DFT results

Task: estimate the r2SCAN meta-GGA result for Ba4Fe4O11 in Cmmm.
Answer: maximum magnetic moment on an individual atom 3.76 μB, saturation magnetic polarisation Js 0.00 T and energy by which FM order is favored over the best competing order -161 meV per magnetic atom

Task: estimate the r2SCAN meta-GGA result for Sr2VO(PO4)2 in Cc (remark: the magnetic order is undecided).
Answer: maximum magnetic moment on an individual atom 0.73 μB, saturation magnetic polarisation Js 0.07 T and energy by which FM order is favored over the best competing order 0.0 meV per magnetic atom